Simulation summary

Within r2SCAN on r2SCAN+rVV10 geometries, Nb-substituted 2H-MoTe2 (P63/mmc, 4.17% of Mo replaced, N_Nb = 5.4×10²⁰ cm⁻³) (layered bulk, neutral dopants in a periodic supercell, undoped r2SCAN+rVV10 lattice parameters, without SOC) (remark: the same calculation in HSE06 missed its lab check) is found to have an optical effective mass (undoped host with as many holes in rigid bands) of 1.25 m_e and a unscreened plasma energy (undoped host with as many holes in rigid bands) of 0.774 eV. The Pd interstitial (Pd_i) in alpha-As2Te3 was studied in r2SCAN+rVV10 with HSE06 band edges (remark: a lower state may be missing; spin-orbit coupling matters here, and is left out; less sure for a partly filled d or f shell; a charge may not be stable; this method missed its lab check), where its transition level above valence band (+2/0) equals 0.04 eV and its transition level below conduction band (+2/0) equals 0.72 eV.